Simulation summary

- Lu4S5O3 (Cm, #8): r2SCAN (remark: doubtful: the cell and its end members may not have kept one structure) mixing energy relative to LuO2 and LuS2 in the C2/m structure 86.58 meV atom⁻¹